compound & symmetry & system & functional & computed band gap [eV] \\
\hline
(11-20) Ga2Al3As4Sb surface & R3m & 6.1 Å slab & PBE+D3 & 0.16 \\
WSeTe & P6_3mc & - & LDA & 0.77 \\
(100) MoCo2B4 surface & Immm & 6.0 Å slab & LDA & 0.00 \\
SrCdGeTe4 & - & (100)-oriented slab, thickness: approx. 13 Å, indexing: ordered cell, substitution: S for outermost Te & HSE06@PBE & 1.34 \\